We ran r2SCAN meta-GGA on a (100) slab of W-Mo compound W5Mo2 in Fmmm (6.3 Å film) (remark: doubtful: the cells may differ in a second way, such as a distortion that only some of them made, so their differences needn't come from the stated change) and found that its work function φ is 4.23 eV. We ran r2SCAN+SOC on an atomically thin sheet of NbW2S3Se3 and found that its work function φ is 5.59 eV. We ran DFT (PBEsol) on the (110) surface of LaBi2 in Cmce (4.6 Å film) and found that its work function φ is 4.08 eV. We ran r2SCAN meta-GGA on the (100) surface of Hf4PtCd in C2/m (11.3 Å film) and found that its work function φ is 4.33 eV. When a (001) slab of Ni-Fe compound NiFe in C2/m (12.8 Å film) is calculated with vdW-DF-C09, the work function φ is 3.94 eV. We ran DFT (PBEsol) on a (001) slab of Nb5Te4 (niobium telluride) in I4/m (3.6 Å film) and found that its work function φ is 4.11 eV. When the (110) surface of half-Heusler LuNiSb in F-43m (10.9 Å film) is calculated with DFT (PBEsol), the work function φ is 3.80 eV. When a (010) slab of Ni3In2Sb2 (nickel indium antimonide) in Cm (8.1 Å film) is calculated with r2SCAN meta-GGA, the work function φ is 4.50 eV. We ran DFT (PBE) on a (100) slab of Ti-Mo compound TiMo in Cmmm (6.3 Å film) and found that its work function φ is 3.66 eV. When a (010) slab of alpha-ZrSi (5.7 Å film) is calculated with DFT (PBE), the work function φ is 3.87 eV. We ran optB88-vdW on a (0001) slab of hcp Cu (12.3 Å film) and found that its work function φ is 5.06 eV. When Cu (Fm-3m) is measured, the work function is 4.65 eV (clean metal electrode). When a (010) slab of NaAgCo2O4 (sodium silver cobalt oxide) in C2/m (7.2 Å film) is calculated with DFT (PBEsol), the work function φ is 3.80 eV.